DFT results

DFT (LDA) gives CuMnO2 (space group P-1) (+1% biaxial strain in the (001) plane) a magnetic moment per atom of 0.00 μ_B/atom. DFT-PBEsol predicts that BaTa$_7$O$_9$ (space group P4/mmm, no. 123) has a near-Fermi-level density of states (DOS, window half-width ≈ 0.4 eV) of 0.219 states/eV per atom, a shear modulus (VRH average) of 145.9 GPa, a modulus of elasticity (Hill average) of 363.0 GPa, a C$_{11}$ of 540.3 GPa, a C$_{12}$ of 101.9 GPa and a C$_{13}$ of 112.5 GPa. PET-OMAD-S (machine-learned potential) predicts that Ag2GeSSe2 (space group Cmc21) has a lowest optical phonon frequency at Γ (imaginary shown as negative) of 28.16 cm-1. TASK gives KSc$_2$NbO$_6$ (space group R3, no. 146) a median photon energy hν for optical transitions of 8.889 eV. GAM gives Sc$_8$Si$_4$TeSe$_3$ (space group R-3m, no. 166) a C$_{44}$ of 58.09 GPa, a Poisson's ratio (Hill) of 0.258, a polycrystalline P-wave velocity of 5.420 km s⁻¹, a shear sound speed (polycrystalline) of 3.096 km s⁻¹ and a Debye temperature derived from elastic moduli of 371.2 K. vdW-DF3-opt2 predicts that Mg3Y3RhAgZn (space group P-6) has a volume per atom of 21.9 Å³/atom. DFT-r2SCAN predicts that TiTaCo$_3$Ag (space group R3m, no. 160) has a volumetric mass density of 10.05 g/cm3, an average nearest-neighbor distance ⟨d$_{NN}$⟩ of 2.543 Å, a lattice parameter a of 4.759 Å, a cell parameter along the c axis of 12.98 Å and an avg. NN distance at the Ag site (6 neighbors) of 2.563 Å. optPBE-vdW predicts that Sr$_3$Ag$_2$Zn$_2$As$_4$ (space group P-3m1, no. 164) has a volume per atom of 24.9 Å³/atom. DFT-PBEsol predicts that Y2Ni6AlTl3 (space group C2/m) (+3% biaxial strain in the (100) plane, other dimensions held) has a near-Fermi-level density of states (DOS, window half-width ≈ 0.4 eV) of 0.908 states/eV per atom, an E$_{strain}$ of 20.25 meV atom⁻¹ and a mean biaxial stress (tension positive) of 6.005 GPa. DFT-PBEsol gives Cd$_3$SnO (space group Pm-3m, no. 221) (remark: doubtful) an average nearest-neighbor distance ⟨d$_{NN}$⟩ of 2.509 Å. DFT-HSE06 predicts that LaGa$_2$ (space group P6/mmm, no. 191) (-2% [1-100] uniaxial strain) (remark: without LO-TO splitting) has a highest optical phonon frequency at Γ of 261 cm-1. DFT-HSE06 gives PdCo$_2$Sn$_4$ (space group C2/m, no. 12) (biaxial ε$_∥$ = -0.8%, (100) plane) a calculated band-gap energy of 0.00 eV.